First-principles data

formula; symmetry; functional; tuned SR EXX fraction [%]; spread Ω of the Wannier function used in the optimal tuning [Å²]
In2S5Te; P1; an optimally tuned hybrid (PBE-based); 28.6; 2.15